DFT results

| formula | space group | system | functional | result |
|---|---|---|---|---|
| Al3CuTi4 | P4/mmm, #123 | substitutional Sn on the Al site (Sn_Al) (site 2 of 2), 1 out of 12 | BEEF-vdW | average DOS within approximately ±0.4 eV of the Fermi level 0.892 states/eV per atom |
| C5Mo2Si3 | Imm2, #44 | (010) surface plane, d_slab = 22.9 Å | HSE | work function 5.2 eV |